Calculated properties

low-density amorphous structure of InGaZnO4 at 4.75 grams per cubic centimetre, O atom (of a hydroxyl; neighbours Zn at 2.09 Å (which has 4 O), Zn at 2.11 Å (4 O), In at 2.26 Å (6 O); H at 0.975 Å; 0.98 Å from the defect) at interstitial H (charge +1; as a hydroxyl; nearest metals Zn at 2.4 Å, In at 2.5 Å, Zn at 2.6 Å, Ga at 3.3 Å and Ga at 3.7 Å) by DFT (r2SCAN) (remark: not checked against measurements; a learned potential made the glass; without the cell's charged background, about 0.2 eV higher per unit of positive charge; with the core hole its sign may differ) -> initial-state O 1s binding-energy shift (relative to its element's mean in the defect-free film) 0.93 eV, initial-state O 1s binding-energy shift (relative to the same atom without the defect) 1.69 eV